According to DD-r2SCAN, the N_O-v_O complex in A-type La2O3 (in the lowest-lying minimum on its diffusion path) (remark: a rival form or path lies close; not checked against measurements) has a minimum principal component of the elastic dipole tensor, charge state -1, Fermi level at the valence band maximum (positive for expansion) of 6.1 eV, a P_2 (principal elastic dipole components ordered P_1 ≤ P_2 ≤ P_3, positive = expansive), q = -1, E_F = E_VBM of 10.1 eV and an elastic dipole tensor, max. principal value (q = -1, E_F at VBM, > 0 for expansion) of 10.6 eV.

According to r2SCAN+rVV10, wurtzite AlN alloyed with B at 8.33% of the cation sites (Al44B4N48 SQS (one configuration), (0001) film strained biaxially by +2%, homogeneous +P to -P or reverse switching through the layered hexagonal structure) (remark: not checked against measurements) has a barrier height for polarization switching of 286.0 meV per formula unit and an energy difference between the reversed and initial states at fixed dopant positions of 0.0 meV per formula unit.

At the rev-vdW-DF2 level, the reaction HBr* → Br* + H* on Si-terminated hexagonal MoSi2(10-11) (remark: not checked against measurements; the surface itself rearranges) shows a reaction energy with each species adsorbed separately of -1.60 eV.

At the ωB97M-V//ωB97X-D3(BJ) level, gaseous SnCl3(NSi2H6) (name: trichloro(disilylamido)tin) shows an energy change of the anion on relaxation from the neutral geometry of -1.44 eV.

At the r2SCAN level, an In atom (neighbours O at 2.07, 2.10, 2.12 and 2.17 Å; nearest metal Ga at 2.99 Å; 2.06 Å from the defect) with the most spin in its sphere at an O vacancy (charge +1; the missing O was bonded to 3 In and 1 Ga; nearest metals In at 2.1 Å, In at 2.2 Å, In at 2.5 Å, Ga at 3.2 Å and Ga at 3.2 Å) in a-In-Ga-O (cation ratio In:Ga = 1:1) (remark: a learned potential made the glass; this form is never the stable one in HSE06) shows a local s spin magnetization inside the PAW sphere of 0.069 electrons, a p-projected spin density integrated over the atomic PAW sphere of 0.058 electrons and a d spin density integrated over the atom's PAW sphere of 0.008 electrons.

According to HSE06, the point defect Ru_Al in AlAs has a nearest-neighbour distance d_NN of Ru (neighbour: As), charge +1 of 2.38 angstrom, a magnitude of the Ru displacement from its lattice site for defect charge +1 of 0.06 angstrom, a nearest-neighbour distance d_NN of Ru (neighbour: As), charge 0 of 2.39 angstrom, a magnitude of the Ru displacement from its lattice site for defect charge 0 of 0.07 angstrom, a nearest-neighbour distance d_NN of Ru (neighbour: As), charge -1 of 2.40 angstrom and a magnitude of the Ru displacement from its lattice site for defect charge -1 of 0.02 angstrom.

At the PBE0-D3(BJ)//ωB97X-D3(BJ) level, the gas-phase ion-pair formation e⁻ + GeMe3(SMe) → GeMe3⁺ + SMe⁻ + e⁻ (remark: not checked against measurements) shows a thermochemical onset at 0 K of 7.89 eV.

According to r2SCAN + T-matrix and Boltzmann transport, Au on C's site in 4H-SiC (space group P63mc) (4H polytype, hexagonal (h) C site, charge +3, no free-carrier scattering, 1e20 defects/cm³, averaged over directions) (remark: this method missed its lab check on dopants that give free carriers; the defect's scattering is probably a little low) has a κ_L (300 K, defect IFC perturbation only) of 209 W/mK.

According to ωB97M-V//r2SCAN+rVV10, the ligand transfer F* + Hacac → acac* + HF, which hands acac to a top Hf atom (originally bonded to 6 F) on HfF4(100) (1.52 nm² cell) (remark: r2SCAN+rVV10 missed its lab check on barriers) has an E_a from the adsorbed state of 0.68 eV, a transition-state energy relative to the separated reactants of -1.49 eV, a reverse barrier height referenced to the adsorbed products of 0.27 eV and a largest cumulative energy rise from any state to a later one on the reaction and desorption pathway of 0.90 eV.

At the LDA level, Sr5Ti4O13 in the Ruddlesden-Popper structure ((001) film at +3% biaxial strain, space group Cmc21) (remark: not checked against measurements) shows a strain energy relative to the unstrained cell of 359.2 meV per formula unit and an average in-plane stress σ_avg (> 0 for tension) of 6.3 GPa.

According to HSE06 on r2SCAN+rVV10 geometries, polar orthorhombic (Pca21) HfO2 with Al on 12.5% of the cation sites and compensating vacancies on 3.12% of the O sites, with the dopants filling adjacent cation planes in turn, normal to the polar phase's b axis (unstressed, Hf28Al4O62 simulation cell, polarization switching of 32 f.u. along the lowest unconstrained path identified) has a computed band gap (at the transition state) of 5.62 eV.

According to HSE06, an O dangling bond (backed by one Ge) near the interface of GeO2 on Ge(001) (model 2) (4.3 Å into the amorphous GeO2 from interface 2) (remark: one site in one model; shallow levels aren't counted) has a Fermi-level-independent charge state within the band gap of Ge of -1 e.

According to r2SCAN+rVV10, the etch step (*Si)2(*SiH)SiH + Br2(g) → (*Si)2(*SiH)SiBr + HBr(g) (Br2 replacing H) on mono-H-terminated Si(100)-(2×1) (one H bonded to each dimer atom) (surface unit cell of 1.18 nm²) (remark: other bonds change too) has a length of the newly formed Si-Br bond in the product of 2.25 angstrom.

At the scalar-relativistic LDA level, an isolated neutral Kr–Sr atom pair (lowest state found, head-on (180° c.m. scattering), c.m. energies) (remark: not checked against measurements) shows a distance of closest approach at 1000 eV of 0.628 angstrom and a distance of closest approach at 3000 eV of 0.4461 angstrom.

According to optB88-vdW//rev-vdW-DF2, CHCC(ads) on Ru(10-15) (remark: the same calculation in rev-vdW-DF2 missed its lab check) has a formation energy relative to CH4(g) and H2(g) of 3.04 eV.

According to r2SCAN-D4//PBE0-D3(BJ), the gas-phase reaction Ta(SiH3)Cl4 → TaCl4 + SiH3 (remark: not checked against measurements) has a BDE at 298 K of 176.7 kJ/mol.